formula  symmetry  system  method  remark  formation energy [eV/atom]
NiZnCl6  #148  -  r2SCAN meta-GGA  -  -0.72
SbSe2  #12  -  mBEEF  doubtful: it includes the strain energy of another functional's geometry  -0.14
Ba4MnCuSi6  #42  -  GGA-PBEsol  not the ground state  -0.37
SrZnSi2O6  #148  -  GGA-PBEsol  -  -2.56
In3Ga3PAs5  R3  -  AM05  doubtful: it includes the strain energy of another functional's geometry  -0.25
In8Ga3  #12  -  GGA-PBEsol  doubtful: the k-mesh, or the interpolation on it, may be too coarse  0.03
La12AlSn3  #123  -  MACE-MPA-0 (machine-learned potential)  -  -0.42
Ti2Rh3  #71  -  GGA-PBEsol  -  -0.68
NiAgSn6  #147  -  DFT-LDA  doubtful: it includes the strain energy of another functional's geometry  0.11
BaPtGe3  #107  -  SOGGA11  -  -0.75
Mg2LaSbO6  #146  -  r2SCAN meta-GGA  -  -2.76
RbKNaAs  #186  -  DFT-LDA  -  -0.40
NaBaHgBi  #216  -  r2SCAN meta-GGA  -  -0.75
NaCa2Fe2N3  #9  -  PET-OMat-S (machine-learned potential)  -  -0.49
NiGeO3  #148  R-3 chemical order, 62% hetero-pairs  N12  not the ground state; doubtful: it includes the strain energy of another functional's geometry  -1.14
Zr4Pt2NiPd  #1  P1 chemical order, 67% hetero-pairs  GGA-PBEsol  -  -0.83